Simulation summary

Formula & Space group & Case & Functional & Remark & Result \\
\hline
gaseous Pt(vtms)(CO)2 & - & name: dicarbonyl(vinyltrimethylsilane)platinum & ωB97X-D3(BJ) & - & zero-point energy 4.690 eV \\
HfZrO₄ & Pc & substitutional scandium impurity at the hafnium site neighboring a substitutional carbon impurity at the oxygen site, polar orthorhombic phase, Hf and Zr in alternate (001) planes, charge 0, spin 1/2, on the O site with 2 Hf and 1 Zr at a mean 2.11 Å, about C1 symmetry, nucleus: O with 1 C at 1.39 Å, 1 Sc at 2.05 Å and 1 Zr at 2.12 Å, 1.39 Å from the atom with the most spin & r²SCAN on HSE06 geometries & this charge is never the stable one; in a test radical the isotropic part was over 25% off the all-electron value & isotropic ¹⁷O hyperfine coupling a -27.8 MHz; axial ¹⁷O hyperfine coupling b (A∥ = a + 2b) -24.0 MHz \\
amorphous InGaZnO4 & - & O atom (neighbours Ga at 1.85 Å (which has 3 O), Zn at 1.91 Å (3 O), Zn at 1.98 Å (4 O); 2.87 Å from the defect) at an O vacancy holding one H (charge 0; as H on metal; the missing O was bonded to 2 Ga and 2 Zn; nearest metals Zn at 1.7 Å, Zn at 2.0 Å, Ga at 2.2 Å, Ga at 2.4 Å and Zn at 3.4 Å) & HSE06 on r²SCAN geometries & not checked against measurements; a learned potential made the glass; this form is never the stable one in HSE06 & isotropic ¹⁷O hyperfine coupling -49.0 MHz; principal ¹⁷O hyperfine value (smallest in size) -37.8 MHz; principal ¹⁷O hyperfine value (middle in size) -37.8 MHz; principal ¹⁷O hyperfine value (largest in size) -71.4 MHz \\
wurtzite GaN & P6₃mc & iron at an interstitial site, charge state +2, 4 unpaired electrons, free-carrier scattering neglected, defect concentration 1 × 10²⁰ cm⁻³ & r²SCAN + T-matrix and Boltzmann transport & this method missed its lab check on dopants that give free carriers; the defect's scattering is probably a little low; leaves out scattering by the defect's spin or reorientation & mean phonon-defect scattering rate (1 THz) 0.17 ns⁻¹; mean phonon-defect scattering rate (1.5 THz) 1.1 ns⁻¹; mean phonon-defect scattering rate (2 THz) 4.9 ns⁻¹; mean phonon-defect scattering rate (3 THz) 110 ns⁻¹; mean phonon-defect scattering rate (4 THz) 160 ns⁻¹; mean phonon-defect scattering rate (6 THz) 110 ns⁻¹ \\
the gas-phase abstraction Ti(N(CH3)2)2Cl2 + NH2 → Ti(CH3NCH2)(N(CH3)2)Cl2 + NH3 & - & - & transition-state theory with Eckart tunneling on r²SCAN-D4//ωB97X-D3(BJ) & not checked against measurements & log10 of the rate constant in cm³ molecule⁻¹ s⁻¹ (100 °C, high-pressure limit) -12.9; log10 of the rate constant in cm³ molecule⁻¹ s⁻¹ (200 °C, high-pressure limit) -13.2; log10 of the rate constant in cm³ molecule⁻¹ s⁻¹ (300 °C, high-pressure limit) -13.3; log10 of the rate constant in cm³ molecule⁻¹ s⁻¹ (400 °C, high-pressure limit) -13.4 \\
the reaction H2O2* → 2 OH* on Ir(111) precovered with 1.9 (MeCp) per nm² & - & 1.61 nm² cell & harmonic transition-state theory on r²SCAN+rVV10//rev-vdW-DF2 & the same calculation in rev-vdW-DF2 missed its lab check on clean surfaces' barriers; no saddle was found on the path & log10 of the forward rate constant in s⁻¹ (200 °C) 13.0; log10 of the forward rate constant in s⁻¹ (300 °C) 13.1; log10 of the forward rate constant in s⁻¹ (400 °C) 13.1; log10 of the backward rate constant in s⁻¹ (300 °C, per site at unit coverages) -10.8 \\
Pt(CH₃)₂(CO)_ads on platinum (111) & - & - & rev-vdW-DF2 & - & shortest bond from adsorbate Pt to surface Pt 2.63 Å; shortest bond from adsorbate C to surface Pt 1.97 Å; longest Pt-C bond length within the adsorbate 2.08 Å; C-O bond length within the adsorbate 1.18 Å \\
P on the Si site near the interface of Si₂N₂O on Si(001) & - & 3.5 Å from interface 1 on the Si side & hybrid DFT (HSE06) & one site in one model; shallow levels aren't counted; includes a wider rearrangement of the stack & stable charge across the gap of Si 1 e \\
third TS of the aqueous AlCl₂(H₂O)-PH₂ + HCl reaction (Al-P bond-breaking pathway, cluster model of AlP) & - & 3 further explicit waters, etchant at 1 mol/L, its parts already together, a path on which the metal first binds the new group; at this point: Al-P breaks & B3LYP-D4/C-PCM & - & Al-P distance (bond to the leaving group) 3.121 Å; magnitude of the imaginary frequency 54 cm-1 \\
MgO & Fm3̄m & magnesium vacancy neighboring a substitutional sodium impurity at the magnesium site, charge 0, spin 3/2, about Cs symmetry, nucleus: O with 5 Mg at 2.13 to 2.22 Å, 2.9 Å from the atom with the most spin & r²SCAN on HSE06 geometries & in a test radical the isotropic part was over 25% off the all-electron value & isotropic ¹⁷O hyperfine coupling a -24.8 MHz; axial ¹⁷O hyperfine coupling b (A∥ = a + 2b) -29.3 MHz \\
gaseous SiBr(NMe2)2 & - & name: bromobis(dimethylamido)silicon & G0W0@ωB97X-D3(BJ)//ωB97X-D3(BJ) & not checked against measurements & binding energy of occupied level 19 (counted from the highest, with levels of like energy grouped) 20.5 eV; binding energy of occupied level 20 (counted from the highest, with levels of like energy grouped) 21.1 eV; binding energy of occupied level 21 (counted from the highest, with levels of like energy grouped) 23.1 eV; binding energy of occupied level 22 (counted from the highest, with levels of like energy grouped) 23.5 eV; binding energy of occupied level 23 (counted from the highest, with levels of like energy grouped) 27.8 eV; binding energy of occupied level 24 (counted from the highest, with levels of like energy grouped) 28.2 eV \\
wurtzite-type ZnO with manganese substituted on 8.33% of the cation sites & - & fully relaxed, single Zn₄₄Mn₄O₄₈ SQS & HSE06 on r²SCAN+rVV10 geometries & this method missed its lab check; a structure has almost no gap, so the k-mesh may be too coarse & calculated band gap (counting any defect levels) 1.63 eV \\